DFT results

According to DFT-HSE06, the (001) facet of SrCu2O3 in Cmmm, no. 65 (top layer half a layer of Sr, then Cu2O3, from the bulk band edges) has an ionisation energy of 2.79 eV.
According to r2SCAN+U, the (010) facet of Co3Cr4(PO4)6 in P-1, no. 2 (top layer CrO3, then P, from the bulk band edges) has an ionisation energy of 6.92 eV.
At the r2SCAN+rVV10 level, the (100) facet of Ba2La2Se5 in Cmce, no. 64 (top layer Ba, then 2 Se, from the bulk band edges) shows an ionisation energy of 2.93 eV.
At the r2SCAN+U level, the (001) facet of Ba2NiF6 in I4/mmm, no. 139 (top layer F, then Ba, from the bulk band edges) shows an ionisation energy of 6.72 eV.
At the DFT-HSE06 level, the (110) facet of Mg4Te3S in Pmn2_1, no. 31 (top layer MgS, then MgTe, from the bulk band edges) shows an ionisation energy of 6.24 eV.
At the DFT-HSE06 level, the (010) facet of Rb3NpO4(OH)2·H2O in P2_1/c, no. 14 (top layer OH, then RbH, from the bulk band edges) shows an ionisation energy of 6.07 eV.
At the DFT-r2SCAN level, the (110) facet of SnP2N4 in Cmm2, no. 35 (top layer half a layer of Sn2N4, then 2 N, from the bulk band edges) shows an ionisation energy of 6.51 eV.
According to DFT-HSE06, the (001) facet of stannite Ag2CdSnS4 (top layer half a layer of Ag, then 2 S, from the bulk band edges) has an ionisation energy of 5.78 eV.
According to DFT-HSE06, the (010) facet of Pr2SiO4(CN2) in P-1, no. 2 (top layer N, then O, from the bulk band edges) (remark: 4f levels left out) has an ionisation energy of 6.52 eV.
At the DFT-r2SCAN level, the (01-12) surface of LiNbF6 in R-3 (ending in F over 2 F, from the bulk band edges) shows an ionisation energy of 10.88 eV.
At the DFT-r2SCAN level, the (001) facet of CaLa2O4 in Pnma, no. 62 (top layer O, then O and Ca, from the bulk band edges) shows an ionisation energy of 5.31 eV.
At the DFT-HSE06 level, the (011) surface of AgMgNiF6 in C2/c (ending in F over 2 F, from the bulk band edges) shows an ionisation energy of 8.64 eV.
At the r2SCAN+rVV10 level, the (100) facet of HIO3 in P2_12_12_1, no. 19 (top layer O, then H, I and O, from the bulk band edges) shows an ionisation energy of 6.99 eV.
At the DFT-HSE06 level, the (10-11) facet of α-Ga2O3 in R-3c, no. 167 (top layer O, then Ga, from the bulk band edges) shows an ionisation energy of 9.11 eV.
At the DFT-r2SCAN level, the (100) facet of tetragonal As2O5 (top layer 2 O, then As, from the bulk band edges) shows an ionisation energy of 9.75 eV.
At the DFT-HSE06 level, the (10-1) facet of CuSnF6 in P-1, no. 2 (top layer half a layer of F, then 2 F, CuSn, 2 F and 2 F, from the bulk band edges) shows an ionisation energy of 9.99 eV.
According to DFT-r2SCAN, the (100) facet of Cu2CdGeSe2S2 in C2, no. 5 (top layer half a layer of Cu, then SeS, from the bulk band edges) has an ionisation energy of 4.88 eV.
According to r2SCAN+U+rVV10, the (010) facet of RbTiBr3 in P-1, no. 2 (top layer RbBr, then 2 Br, from the bulk band edges) has an ionisation energy of 4.16 eV.
At the DFT-r2SCAN level, the (010) facet of Ge5Si11 in P1, no. 1 (top layer Ge, then Si and Si, from the bulk band edges) shows an ionisation energy of 5.00 eV.
According to DFT-HSE06, the (010) facet of Bi2Ga2Al2O9 in Pbam, no. 55 (top layer Bi (out of BiGa), then 2 O, Ga (out of BiGa) and O, from the bulk band edges) has an ionisation energy of 6.71 eV.
At the DFT-HSE06 level, the (100) facet of Ti6Ga2O in Fm-3m, no. 225 (top layer Ti2Ga2, then Ti4O, from the bulk band edges) shows an ionisation energy of 3.75 eV.
At the DFT-HSE06 level, the (001) surface of SrGeOSe2 in P212121 (ending in Se over Sr, from the bulk band edges) shows an ionisation energy of 5.95 eV.
According to DFT-HSE06, the (13-1) facet of Ag2Mg2SeO6 in C2/m, no. 12 (top layer O, then 2 O, from the bulk band edges) has an ionisation energy of 6.48 eV.
At the DFT-HSE06 level, the (010) facet of Bi3TaO7 in C222_1, no. 20 (top layer O (out of 4 O), then 2 Bi, 3 O (out of 4 O) and 2 O, from the bulk band edges) shows an ionisation energy of 5.51 eV.